Crystal & Symmetry & Case & Method & Remark & Result \\
\hline
BaCuScTe$_{3}$ & No. 63 & - & DFT-HSE06 & - & calculated band gap 0.86 eV \\
LiAl2TaW2N6 & Cmc21 & (021) surface & DFT-r2SCAN & perhaps lowered by a distortion & surface energy 2.30 J/m2 \\